Computed values

r2SCAN gives ordered ZrNbSi₂SbSe₀.₅S₀.₅ (space group P4mm) a weighted surface energy of the Wulff shape of 0.70 J/m², a surface area fraction of the dominant form on the equilibrium crystal shape of 67 %, a Wulff shape flatness of 4.31, a particle elongation (Gibbs–Wulff construction) of 1, a sphericity (Wulff construction) of 0.66 and an E_form (5 nm NP) of -0.711 eV/atom.
r²SCAN+rVV10 gives CsGeP₃SiSn (space group C2/m) a weighted surface energy of the Wulff shape of 0.32 J/m², a surface area fraction of the dominant form on the equilibrium crystal shape of 38 %, a Wulff shape flatness of 1.22, a particle elongation (Gibbs–Wulff construction) of 2.06, a sphericity (Wulff construction) of 0.82 and an E_form (5 nm NP) of -0.225 eV/atom.